{"compound": "tau-boride B₆Co₂₁U₂", "method": "DFT-r2SCAN", "colour CIELAB (L*)": 81, "colour CIELAB (a*)": 2, "colour CIELAB (b*)": 4, "colour CIELAB (C*)": 4}